Simulation summary

atomic H on the Rh(110) surface (1.6 H atoms/nm², most stable site) was studied in rev-vdW-DF2, where its largest displacement of a host atom equals 0.06 Å and its strain energy of the host lattice equals 0.04 eV.